AlS (aluminum monosulfide) [R3m]; r2SCAN; hydrostatic piezoelectric strain constant 0.4 pC/N; minimum principal piezoelectric strain coefficient for a field along the polar axis 0.0 pC/N; maximum shear-mode piezoelectric charge coefficient 2.3 pC/N; maximum thickness-shear mode (TSM) coupling k² 0.2 %
Ga2Te3 [Cc]; r2SCAN; hydrostatic piezoelectric strain constant 2.01 pC/N; maximum shear-mode piezoelectric charge coefficient 7.1 pC/N; maximum thickness-shear mode (TSM) coupling k² 0.5 %
La3GaO6 [Cmc2_1]; r2SCAN; hydrostatic piezoelectric strain constant 1.9 pC/N; minimum principal piezoelectric strain coefficient for a field along the polar axis -0.86 pC/N; maximum shear-mode piezoelectric charge coefficient 4.9 pC/N; maximum thickness-shear mode (TSM) coupling k² 0.6 %
Na3PO4 [Pmn21]; r2SCAN; hydrostatic piezoelectric strain constant 0.4 pC/N; minimum principal piezoelectric strain coefficient for a field along the polar axis -8.01 pC/N; maximum shear-mode piezoelectric charge coefficient 18.3 pC/N; maximum thickness-shear mode (TSM) coupling k² 16.7 %
MgZnO2 [P3m1]; r2SCAN; hydrostatic piezoelectric strain constant 2.3 pC/N; minimum principal piezoelectric strain coefficient for a field along the polar axis -7.1 pC/N; maximum shear-mode piezoelectric charge coefficient 20.2 pC/N; maximum thickness-shear mode (TSM) coupling k² 21.7 %